DFT results

tetragonal CaCrO2 in P4/mmm, No. 123 by HSE06 hybrid DFT → computed least direct gap 2.78 eV, density 4.24 g/cm³, energy above competing phases 41 meV/atom
KGaO2 in I-42d by r2SCAN meta-GGA → density 3.88 g/cm³, energy above competing phases -127 meV/atom, cohesive energy 4.39 eV/atom; vs observed: KGaO2 (Pbca): density = 3.78 g/cm³
Gd2MgSe4 in I-42d by r2SCAN meta-GGA → computed band gap 2.17 eV
triclinic CsFeSbBr6 in P-1, No. 2 by PET-OMat, harmonic, on a structure that the potential relaxed and DFT didn't → lowest optical phonon at Γ (negative if imaginary) by a learned potential -136 cm⁻¹, highest phonon at Γ without the LO shift by a learned potential 229 cm⁻¹, lowest phonon among the waves that double the cell (negative if imaginary) by a learned potential -136 cm⁻¹, most imaginary phonon (negative, or 0 if there is none) by a learned potential -136 cm⁻¹, top of the phonon spectrum by a learned potential 232 cm⁻¹
rhombohedral AgCuO2 in R-3m, No. 166 by r2SCAN meta-GGA → density 7.22 g/cm³, cohesive energy 3.62 eV/atom
monoclinic BaFeO3 in C2/c, No. 15 by r2SCAN+U → computed least direct gap 1.19 eV
α-GeTe by r2SCAN+D4 → computed excess of a free layer's least direct gap over its band gap 0.36 eV, depth of a free layer's highest filled level below the vacuum's 5.51 eV, step in the vacuum level across a free layer 0.09 eV, computed excess of a free layer's band gap over the crystal's 1.52 eV, net moment of a free layer 0 μB per nm²
orthorhombic LiBa2ScO4 in Cmc21, No. 36 by DFT (PBE) → volume 17.1 Å³/atom